HSE06 predicts that fluorine in an interstitial position in HZO (space group P2_1, No. 4) (chemically ordered alloy) (remark: the guest may have taken a host atom's site; this charge state isn't settled) has a distance from the F atom to its nearest neighbour, Zr (charge +3) of 2.21 Å.